{"formula": "Ru growth on Ru(0001) by thermal ALD with sequential exposures to RuF5 and AlH3(N(CH3)3)", "case": "doses: 10 Pa for 2 s then 100 Pa for 10 s, with 5 s purges", "xc": "a mean-field microkinetic model on rev-vdW-DF2 (worse than guessing on published processes)", "remark": "this model missed its lab check; some by-products' volatility is assumed; no growth of Ru, with solid C favoured; that may be false, as this functional puts deposition too far uphill; the co-reactant alone keeps depositing its own metal; a gap in growth may be false, as a full layer can jam in the model", "net Ru growth per cycle (300 °C) [atoms/nm²]": 0.00}
{"formula": "thermal ALD of RuSi on Ru/Si-terminated CsCl-type RuSi(110) from Ru(C6H6)(chd), then Si3H8", "case": "doses: 10 Pa for 2 s then 100 Pa for 10 s, with 5 s purges, chd: 1,3-cyclohexadiene", "xc": "a mean-field microkinetic model on optB88-vdW//rev-vdW-DF2 (worse than guessing on published processes)", "remark": "this model missed its lab check; growth from the precursor alone may be false; the model has no sink for the precursor's carbon, so any that stays limits growth; no growth of RuSi, with solid SiC favoured; that may be false, as this functional puts deposition too far uphill; not yet steady", "net Ru growth per cycle (300 °C) [atoms/nm²]": 0.0060, "net Si growth per cycle (300 °C) [atoms/nm²]": 0.0090}